| Compound | Space group | System | Method | Remark | Result |
|---|---|---|---|---|---|
| InGaZnO4 in a low-density amorphous state at 5.24 g/cm³ | - | O atom (bonded to 2 In and 1 Zn; to 2 In, 1 Ga and 1 Zn without the defect; 2.72 Å from the defect) at an O vacancy (charge +2; the missing O was bonded to 1 In, 1 Ga and 1 Zn; nearest metals Ga at 2.1 Å, In at 2.4 Å, Zn at 2.4 Å, Zn at 2.8 Å and In at 3.2 Å) | r2SCAN | not checked against measurements; a learned potential made the glass; without the cell's charged background, about 0.2 eV higher per unit of positive charge; with the core hole its sign may differ | initial-state O 1s binding-energy shift (relative to its element's mean in the defect-free film) 0.16 eV; initial-state O 1s binding-energy shift (relative to the same atom without the defect) 0.32 eV |
| monoclinic hafnium oxide | P21/c | C_O–F_O pair, charge 0, spin 1/2, on the O site with 4 Hf at a mean 2.20 Å and the O site with 3 Hf at a mean 2.08 Å, about C1 symmetry, nucleus: O with 3 Hf at 2.04 to 2.16 Å, 2.99 Å from the atom with the most spin | HSE06 | this charge is never the stable one | isotropic ¹⁷O hyperfine coupling a -5.51 MHz; axial ¹⁷O hyperfine coupling b (A∥ = a + 2b) -3.52 MHz; quadrupole coupling eQVzz/h of ¹⁷O -0.72 MHz; field-gradient asymmetry η 0.59; net spin on the atom (in its Voronoi cell) 0.024 electrons; net s spin on the atom (in its PAW sphere) 0.001 electrons |
| gas-phase dissociative ionization e⁻ + GeMe → Ge⁺ + CH3 + 2 e⁻ | - | - | PBE0-D3(BJ)//ωB97X-D3(BJ) | not checked against measurements | thermochemical threshold energy at 0 K 10.42 eV |
| (0001) face of beta-Si3N4 bearing 6.0 NH2 and 6.0 NH species per square nanometre | - | surface N atom (bonded to 2 H, and to C of the adsorbate; accepting an H bond from N; 1.5 Å above the adsorbate-free surface's top heavy atom) beside reacted butanal (turned into C4H10NO (with NH2 from the slab, on Si)), 0.67 nm⁻² coverage | r2SCAN ΔSCF on r2SCAN+rVV10 geometries | its lab check passed, but had no case like this; other products may be lower | core-level N 1s binding energy (from the vacuum level of the adsorbate-free surface, calibrated to one measured line) 403.57 eV; core-level N 1s binding-energy shift (relative to the substrate's own line) 3.15 eV; initial-state part of the N 1s shift (relative to the substrate's own line) 1.80 eV; final-state (screening) part of the N 1s shift (relative to the substrate's own line) 1.35 eV |
| Si(100)-(2×1):H with one H on each dimer atom | - | etch step (*Si)2SiF2 + F2(g) → (*Si)SiF3 + *SiF (F2 breaking the Si-Si back bond; once the site has reacted with 1 HF), cell area 1.18 nm² | rev-vdW-DF2//r2SCAN+rVV10 | not checked against measurements | reaction energy (from the separated reactants to the product) -7.43 eV |
| the gas-phase dissociative electron attachment e⁻ + NSi2H6 → SiH3N + SiH3⁻ | - | parent molecule: disilylaminyl radical | r2SCAN-D4//ωB97X-D3(BJ) | not checked against measurements | thermochemical threshold energy at 0 K 2.67 eV |
| (Zn, Mo)-codoped w-AlN with Zn on 12.5% and Mo on 4.17% of cation sites | - | fully relaxed, single Al40Zn6Mo2N48 SQS, single domain | PBEsol | not checked against measurements; the gap is narrow, which makes responses unsure | elastic constant C11 338 GPa; elastic constant C12 133 GPa; elastic constant C13 108 GPa; elastic constant C33 298 GPa; elastic constant C44 94 GPa |
| amorphous 4:2:3 indium-gallium-zinc oxide | - | In atom (bonded to 6 O; 2.78 Å from the defect) at interstitial H (charge -1; as a hydroxyl; nearest metals In at 2.6 Å, In at 2.8 Å, Zn at 2.8 Å, In at 2.9 Å and Zn at 3.0 Å) | LAK on r2SCAN geometries | such values missed their lab check, which had only other elements; a learned potential made the glass; it may ionize in a larger cell; metals trap two of the electrons, and in HSE06 such forms are almost never as stable as charge +1 | quadrupole coupling C_Q of ¹¹⁵In -178 MHz |
| amorphous In-Ga oxide (In:Ga = 3:1) | - | In atom (bonded to 5 O at 2.04 to 2.35 Å), defect-free, quenched sample 3 | r2SCAN | such values missed their lab check, which had only other elements; a learned potential made the glass; the sign means little, as η is near 1 | quadrupole coupling C_Q of ¹¹⁵In -264 MHz; field-gradient asymmetry η 0.94 |
| reaction Ir(acac)3(g) + 9/2 CH3CH(CH3)OH(g) → Ir(s) + 9/2 CH3C(CH3)O(g) + 6 CH3CHO(g) + 3/2 C2H4(g) | - | acac: acetylacetonate | optB88-vdW//rev-vdW-DF2 | this method missed its lab check, putting depositions too far uphill | electronic reaction energy 4.83 eV; reaction free energy with each gas at 1 bar (200 °C) -1.92 eV; reaction free energy with each gas at 1 bar (300 °C) -3.14 eV; reaction free energy with each gas at 1 bar (400 °C) -4.36 eV |
| cubic zirconium nitride (ZrN) | Fm-3m | lithium diffusing by the vacancy mechanism, substituting for Zr, as a complex with a vacant Zr site | r2SCAN | - | Bader charge of Li (at the transition state) 0.87 e; magnetic moment of Li (at the transition state) 0.0 μB; relaxation volume (at the transition state) -0.8 Å³; shortest Li-N distance (at the transition state) 2.01 Å |
| reaction C2H4* + O* → CH2CH* + OH* on the Ru(10-11) surface | - | - | harmonic transition-state theory on rev-vdW-DF2 | this method missed its lab check on barriers | log10 of the forward rate constant in s⁻¹ (200 °C, per site at unit coverages) 2.1; log10 of the forward rate constant in s⁻¹ (300 °C, per site at unit coverages) 4.0; log10 of the forward rate constant in s⁻¹ (400 °C, per site at unit coverages) 5.3; log10 of the backward rate constant in s⁻¹ (300 °C, per site at unit coverages) 6.2 |
| CH3O overlayer on NiSi(010) (mixed Ni/Si termination, b < a < c) | - | A = 1.16 nm² | RPBE//rev-vdW-DF2 | not checked against measurements; the surface itself rearranges | mean formation energy per adsorbate (8.7 per nm², against CH4(g), H2O(g) and H2(g)) 1.03 eV; mean formation energy per adsorbate (9.5 per nm², against CH4(g), H2O(g) and H2(g)) 1.20 eV |
| gaseous SiH3OO | - | name: silylperoxyl radical | B2GP-PLYP-D3(BJ)//ωB97X-D3(BJ) | the ion is at best metastable | adiabatic ionization energy 9.37 eV |
| wet-etch step in which HCl in water breaks the Ga-O bond of the Ga2O3 cluster model Ga(OH)2(H2O)-OGa(OH)2(H2O) | - | 3 additional explicit water molecules, 1 M preassociated etchant, incoming ligand binds to the metal first | r2SCAN-D4/SMD//B3LYP-D4 | this method missed its lab check; includes the metal's uptake of water; the metal may hold too few waters; forms with a further bridge, which can be much lower, were left out | Gibbs energy of the reactant complex relative to the separated reactants (25 °C) -40.4 kJ/mol; Gibbs energy of the first transition state relative to the separated reactants (Ga-Cl forms, 25 °C) -12.3 kJ/mol; Gibbs energy of the intermediate relative to the separated reactants (with the bond whole and a new group other than water on the metal, 25 °C) -46.1 kJ/mol; Gibbs energy of the second transition state relative to the separated reactants (Ga-O breaks, 25 °C) -19.6 kJ/mol; Gibbs energy of the product complex relative to the separated reactants (25 °C) -32.2 kJ/mol |
| H2F3⁻-induced splitting of the B–O bond in the borosilicate glass model B(OH)2-OSi(OH)3 under aqueous conditions | - | 3 added explicit waters, c(etchant) = 1 mol/L, along the associative path | r2SCAN-D4/SMD//B3LYP-D4 | this method missed its lab check; the change with temperature is unreliable | log10 of the Eyring rate per bond in s⁻¹ (80 °C, 1 mol/L of etchant) 7.6 |